Simulation summary

Calculations on an O atom (bonded to 2 In, 1 Ga and 1 Zn; 3.43 Å from the defect) at an O vacancy holding two H (charge 0; as two H on metals; the missing O was bonded to 1 In, 1 Ga and 2 Zn; nearest metals Ga at 1.9 Å, Zn at 2.1 Å, Zn at 3.1 Å, In at 3.3 Å and In at 3.4 Å) in amorphous InGaZnO4 quenched at 270 K/ps with r2SCAN meta-GGA (remark: such values missed their lab check; a learned potential made the glass; includes a lasting rearrangement of the glass) yield an oxygen-17 quadrupolar coupling C_Q of 2.93 MHz and an electric field gradient asymmetry parameter of 0.75.